Calculated properties

- Au₂O₃I (No. 166): SCAN (remark: doubtful) density of states within about 0.4 eV of the Fermi level 0.731 states/eV per atom
- SnSiO₄ (No. 3), -1.6% (100) biaxial strain: PBE+D3(BJ) energy relative to the unstrained cell 1.448 meV/atom, mean in-plane stress, positive in tension -1.086 GPa
- ZnSiO₃ (No. 44), -2.4% (100) biaxial strain: GGA-PBEsol mean electron effective mass 0.35 m_e
- CrNb₂CN₂ (No. 71), +3.6% (001) biaxial strain: GGA-PBE density of states within about 0.2 eV of the Fermi level 0.582 states/eV per atom, spin polarisation near the Fermi level 32.52 %, largest spin moment on one atom 2.776 μB
- MgZnTe₂ (No. 115), +2.4% (110) biaxial strain: GGA-PBE mean electron effective mass 0.12 m_e
- In2GaAlSe6 (P-6m2): SevenNet-0 (machine-learned potential) formation energy -0.50 eV/atom
- CaB₂PtO₆ (No. 148): GGA-PBE lattice constant a 4.843 Å, lattice constant c 16.21 Å, density 5.337 g/cm³, mean distance to the nearest neighbour 1.551 Å, shortest distance from Ca to its first shell of neighbours 2.383 Å, longest distance from Ca to its first shell of neighbours 2.383 Å
- NbNiSi (No. 216): PET-OMat-S (machine-learned potential) volume 15.2 Å³/atom